{"compound": "Si(100)-(2×1), with one OH and one H on each dimer, and every OH on the same side of the row", "system": "C atom (in a molecule with no bond to the surface; bonded to H and 2 N; C-N 1.32 to 1.35 Å) of intact adsorbed 1,2,4-triazole, coverage 0.85 per nm²", "method": "r²SCAN ΔSCF on r²SCAN+rVV10 geometries", "remark": "not checked against measurements; the surface is metastable, as it has a lower form", "core-level C 1s binding-energy shift (relative to C bonded to H and 2 N in gaseous triazole, 1.32 and 1.36 Å from its heavy neighbours) [eV]": -1.10, "initial-state part of the C 1s shift (relative to C bonded to H and 2 N in gaseous triazole, 1.32 and 1.36 Å from its heavy neighbours) [eV]": 0.24, "final-state (screening) part of the C 1s shift (relative to C bonded to H and 2 N in gaseous triazole, 1.32 and 1.36 Å from its heavy neighbours) [eV]": -1.34}
{"compound": "clean Ru(0001) surface", "system": "C atom (in C2H6N; bonded to 3 H and N; one of 2 alike) of reacted Ta(NMe2)5 (split into C8H24N4Ta (on Ru) and C2H6N (on Ru)), coverage 0.99 × 10¹⁴ cm⁻²", "method": "r²SCAN ΔSCF on r²SCAN+rVV10 geometries", "remark": "not checked against measurements; other products may be lower", "C 1s XPS chemical shift vs. C bonded to 3 H and N in gas-phase Ta[N(CH3)2]5 (adsorbate-free surface work function added) [eV]": -0.27}
{"compound": "clean m-ZrO₂(-111)", "system": "C atom (in C3H7O; bonded to H, O and 2 C) of reacted Ti(OiPr)4 (split into C9H21O3Ti (on O and Zr) and C3H7O (on Zr)), coverage 0.56 × 10¹⁴ cm⁻²", "method": "HSE06 ΔSCF on r²SCAN+rVV10 geometries", "remark": "not checked against measurements; other products may be lower", "core-level C 1s binding-energy shift (relative to C bonded to H, O and 2 C in gaseous Ti(OiPr)4) [eV]": -0.73}
{"compound": "clean Mo(110) surface", "system": "C atom (in C2H6N; bonded to 3 H and N; one of 2 alike) of the adsorbed product of the step Ti(NMe2)4 → Ti(NMe2)3* + NMe2*, coverage 0.89 × 10¹⁴ cm⁻²", "method": "PBEsol ΔSCF on r²SCAN+rVV10 geometries", "remark": "not checked against measurements; the product may have lower forms", "core-level C 1s binding-energy shift (relative to C bonded to 3 H and N in gaseous Ti(NMe2)4, a mean over 8 such atoms, after adding the adsorbate-free surface's work function) [eV]": -0.67}
{"compound": "bare Ta(110)", "system": "C atom (bonded to 3 H and Si; one of 2 alike) of intact adsorbed SiMe2(NMe2)2, coverage 0.81 per nm²", "method": "r²SCAN ΔSCF on r²SCAN+rVV10 geometries", "remark": "not checked against measurements; at best metastable, as a reacted form is lower", "C 1s CLS (reference: C bonded to 3 H and Si in gaseous BDMADMS, adsorbate-free surface WF added) [eV]": -0.03, "initial-state part of the C 1s shift (relative to C bonded to 3 H and Si in gaseous SiMe2(NMe2)2, after adding the adsorbate-free surface's work function) [eV]": 2.15, "final-state (screening) part of the C 1s shift (relative to C bonded to 3 H and Si in gaseous SiMe2(NMe2)2, after adding the adsorbate-free surface's work function) [eV]": -2.18}
{"compound": "4H-SiC", "space_group": "P63mc", "system": "Al on Si's site next to C on Si's site, 4H polytype, charge -1, on the Si site with 4 C at 1.88 to 1.89 Å, atom: C with 4 C at 1.63 to 1.69 Å, part of the defect", "method": "HSE06 ΔSCF on r²SCAN geometries", "remark": "such values missed their lab check", "C 1s core-level binding energy shift relative to the average over C sites in the perfect crystal [eV]": 3.00}
{"compound": "NH-terminated TiN(111) (1 ML of NH on the sites of the next N layer)", "system": "C atom (in C4H12NSi; bonded to 3 H and C; one of 2 alike) of the adsorbed product of the step N-H* + SiH2(NEt2)2 → N-SiH2(NEt2)* + HNEt2, coverage 1.08 × 10¹⁴ cm⁻²", "method": "RPBE ΔSCF on r²SCAN+rVV10 geometries", "remark": "not checked against measurements; an idealized termination; the product may have lower forms; the hole is probably overscreened in this small cell; a charge-transfer final state, so the main line may lie higher", "core-level C 1s binding-energy shift (relative to C bonded to 3 H and C in gaseous SiH2(NEt2)2, after adding the adsorbate-free surface's work function) [eV]": -1.58}
{"compound": "β-Si₃N₄ (0001) surface without adsorbates", "system": "C atom (in C5H5Mg; bonded to H and 2 C, and to N of the surface) of reacted MgCp2 (split into C5H5Mg (on N and Si) and C5H5 (on Si)), coverage 0.67 × 10¹⁴ cm⁻²", "method": "HSE06 ΔSCF on r²SCAN+rVV10 geometries", "remark": "not checked against measurements; the surface is metastable, as it has a lower form; other products may be lower", "C 1s XPS chemical shift vs. C bonded to H, 2 C and Mg in gaseous Cp2Mg [eV]": 1.65}
{"compound": "bare diamond(100), with symmetric dimers (2×1)", "system": "C atom (in C5H7O2; bonded to 3 H and C; one of 2 alike) of reacted acetylacetone (enol) (split into C5H7O2 (on C) and H (on C)), coverage 0.99 per nm²", "method": "HSE06 ΔSCF on r²SCAN+rVV10 geometries", "remark": "not checked against measurements; other products may be lower", "C 1s chemical shift relative to C bonded to 3 H and C in gas-phase Hacac, mean of 2 such atoms [eV]": -0.98}
{"compound": "hydroxylated α-Al2O3(0001), with 15.3 bridging OH per nm²", "system": "C atom (in a molecule with no bond to the surface; bonded to 2 H, C and Si) of intact adsorbed (3-aminopropyl)triethoxysilane, coverage 0.73 per nm²", "method": "PBEsol ΔSCF on r²SCAN+rVV10 geometries", "remark": "not checked against measurements", "core-level C 1s binding-energy shift (relative to C bonded to 2 H, C and Si in gaseous APTES) [eV]": -0.51}
{"compound": "clean C54-TiSi₂(001) slab", "system": "C atom (bonded to 3 H and B) of intact adsorbed BMe3, coverage 0.64 × 10¹⁴ cm⁻²", "method": "PBEsol ΔSCF on r²SCAN+rVV10 geometries", "remark": "not checked against measurements; the thin slab distorts; the surface is metastable, as it has a lower form; a bond of the surface opens", "core-level C 1s binding-energy shift (relative to C bonded to 3 H and B in gaseous BMe3, after adding the adsorbate-free surface's work function) [eV]": -2.03}
{"compound": "(101) surface of α-cristobalite SiO₂ bearing 2.4 trimethylsiloxy and 2.4 OH groups per square nanometer", "system": "C atom (in C10H10Ni; bonded to H, 2 C and Ni; one of 8 alike) of reacted NiCp2 (turned into C11H13Ni (with CH3 from the slab, on Si)), coverage 0.61 × 10¹⁴ cm⁻²", "method": "r²SCAN ΔSCF on r²SCAN+rVV10 geometries", "remark": "not checked against measurements; one of several forms of this termination; other products may be lower", "C 1s BE shift from C with 4 bonded H neighbors in CH₄ vapor [eV]": -1.96, "C 1s CLS in the initial-state approximation, relative to C bonded to 4 H in an isolated CH₄ molecule [eV]": 0.47, "screening term in ΔEB(C 1s) relative to C bound to 4 H in CH₄(g) [eV]": -2.43}
{"compound": "AlN(10-10) surface with every topmost Al capped by one NH₂ and every topmost N by one H", "system": "C atom (in C5H5Mg; bonded to H and 2 C; one of 2 alike) of the adsorbed product of the step N-H* + MgCp2 → N-Mg(C5H5)* + CpH, coverage 1.08 × 10¹⁴ cm⁻²", "method": "PBEsol ΔSCF on r²SCAN+rVV10 geometries", "remark": "not checked against measurements; the product may have lower forms", "C 1s XPS chemical shift vs. C bonded to H, 2 C and Mg in gaseous Cp2Mg [eV]": -1.71}
{"compound": "bare Cu(111)", "system": "C atom (in C10H10La; bonded to H, 2 C and La; one of 10 alike) of reacted LaCp3 (split into C10H10La (on Cu) and C5H5 (on Cu)), coverage 1.14 per nm²", "method": "RPBE ΔSCF on r²SCAN+rVV10 geometries", "remark": "not checked against measurements; other products may be lower; a charge-transfer final state, so the main line may lie higher", "core-level C 1s binding-energy shift (relative to C bonded to H, 2 C and La in gaseous LaCp3, after adding the adsorbate-free surface's work function) [eV]": -0.33}
{"compound": "clean rutile TiO₂(110)", "system": "C atom (in C2H3O2; bonded to 2 O and C) of reacted acetic acid (split into C2H3O2 (on Ti) and H (on O)), coverage 0.87 × 10¹⁴ cm⁻²", "method": "PBEsol ΔSCF on r²SCAN+rVV10 geometries", "remark": "not checked against measurements; other products may be lower; less sure, as electrons probably drifted into a level that the hole pulls down", "C 1s binding energy minus that of C bonded to 2 O and C in gaseous AcOH [eV]": -0.80}
{"compound": "ordered Hf₀.₅Zr₀.₅O₂", "space_group": "Pc, No. 7", "system": "La dopant on a Hf site complexed with a C dopant on an O site, polar orthorhombic phase, Hf and Zr in alternate (001) planes, charge -1, on the O site with 2 Hf at 2.12 to 2.24 Å and 2 Zr at 2.15 to 2.26 Å, atom: C with 1 O at 1.55 Å, 2 Zr at 2.12 to 2.36 Å, 1 Hf at 2.13 Å and 1 La at 2.47 Å, part of the defect", "method": "HSE06 ΔSCF on r²SCAN geometries", "remark": "such values missed their lab check", "C 1s binding energy minus that of carbon substituting for oxygen in charge state -2 [eV]": 2.65}
{"compound": "pristine am-HfO₂ surface", "system": "C atom (bonded to 3 H and O) of intact adsorbed MeOH, coverage 0.84 × 10¹⁴ cm⁻²", "method": "HSE06 ΔSCF on r²SCAN+rVV10 geometries", "remark": "not checked against measurements; one small patch, and a learned potential made the glass; at best metastable, as a reacted form is lower", "shift in carbon 1s binding energy from that of C bonded to 3 H and O in methanol vapor [eV]": -0.31}
{"compound": "β-Ga₂O₃ (010) surface without adsorbates", "system": "C atom (bonded to H and 2 C) of intact adsorbed hexafluoroacetylacetone (enol), coverage 0.73 × 10¹⁴ cm⁻²", "method": "r²SCAN ΔSCF on r²SCAN+rVV10 geometries", "remark": "not checked against measurements; the surface is metastable, as it has a lower form; at best metastable, as a reacted form is lower; a bond of the surface opens", "ΔBE(C 1s) vs. C bonded to H and 2 C in Hhfac(g) [eV]": -1.00, "initial-state part of the C 1s shift (relative to C bonded to H and 2 C in gaseous Hhfac) [eV]": 0.37, "final-state (screening) part of the C 1s shift (relative to C bonded to H and 2 C in gaseous Hhfac) [eV]": -1.37}
{"compound": "bare cubic TaN(100), distorted", "system": "C atom (bonded to 2 H and 2 C) of intact adsorbed EtCOOH, coverage 0.65 per nm²", "method": "PBEsol ΔSCF on r²SCAN+rVV10 geometries", "remark": "not checked against measurements; the thin slab distorts; the surface is metastable, as it has a lower form; the slab is probably too thin, so it may be 0.4 eV off; at best metastable, as a reacted form is lower; the hole is probably overscreened in this small cell", "core-level C 1s binding-energy shift (relative to C bonded to 2 H and 2 C in gaseous EtCOOH, after adding the adsorbate-free surface's work function) [eV]": -1.97}
{"compound": "gaseous pyrrole", "system": "C atom (bonded to H, N and C; one of 2 alike), in the isolated-molecule limit", "method": "CCSD(T) with a fixed core hole on r²SCAN+rVV10 geometries", "C 1s BE shift from C with 4 bonded H neighbors in CH₄ vapor [eV]": -0.05}
{"compound": "germanium (100) surface in the 2×1 reconstruction with one hydrogen atom bonded to each dimer atom", "system": "C atom (in CH3; bonded to 3 H, and to Ge of the surface) of reacted InMe3 (split into C2H6In (on Ge) and CH3 (on Ge)), coverage 0.78 × 10¹⁴ cm⁻²", "method": "r²SCAN ΔSCF on r²SCAN+rVV10 geometries", "remark": "not checked against measurements; other products may be lower", "C 1s CLS (ref.: C bonded to 3 H and In in InMe3 gas) [eV]": -0.26, "initial state contribution to the C 1s XPS shift relative to C bonded to 3 H and In in InMe3 vapour [eV]": 1.52, "ΔEFS, final-state part of the C 1s CLS referenced to C bound to 3 H and In in gaseous In(CH3)3 [eV]": -1.78}
{"compound": "clean W(110) surface", "system": "C atom (bonded to 3 H and C; one of 2 alike) of intact adsorbed iPrOH, coverage 0.88 × 10¹⁴ cm⁻²", "method": "PBEsol ΔSCF on r²SCAN+rVV10 geometries", "remark": "not checked against measurements; the hole is probably overscreened in this small cell", "core-level C 1s binding-energy shift (relative to C bonded to 3 H and C in gaseous iPrOH, a mean over 2 such atoms, after adding the adsorbate-free surface's work function) [eV]": -0.42}
{"compound": "fluorinated wurtzite ZnO(10-10) slab, 11.9 F per nm²", "system": "C atom (bonded to 2 O and C) of intact adsorbed acetic acid, coverage 0.75 × 10¹⁴ cm⁻²", "method": "r²SCAN ΔSCF on r²SCAN+rVV10 geometries", "remark": "not checked against measurements; the surface is metastable, as it has a lower form; less sure, as electrons probably drifted into a level that the hole pulls down", "C 1s binding energy minus that of C bonded to 2 O and C in gaseous AcOH [eV]": 0.24, "C 1s BE shift due to final-state effects (ref. C bound to 2 O and C in AcOH vapour) [eV]": -1.80}
{"compound": "amorphous InGaZnO4 with 6.9 OH per nm²", "system": "C atom (in C6H19N3OTa; bonded to 3 H and N; one of 6 alike) of the adsorbed product of the step O-Ta(NMe2)4* + H2O → O-Ta(NMe2)3(OH)* + HNMe2 (earlier: Ta(NMe2)5 binds at O-H and loses NMe2 as HNMe2), coverage 0.86 per nm²", "method": "PBEsol ΔSCF on r²SCAN+rVV10 geometries", "remark": "not checked against measurements; one small patch, and a learned potential made the glass; the surface is metastable, as it has a lower form; the product may have lower forms", "C 1s CLS relative to the C bound to 3 H and N in gas-phase PDMAT [eV]": -0.57}